DFT results

Compound  Symmetry  System  Functional  Remark  Lattice thermal conductivity κL at 300 K in the mass-only approximation for defect scattering [W m⁻¹ K⁻¹]
3C-SiC  F-43m  Au_C defect, +3 charge state, 1 × 10²⁰ defects per cm³, excluding phonon scattering by free carriers  r2SCAN + T-matrix and Boltzmann transport  this method missed its lab check on dopants that give free carriers  165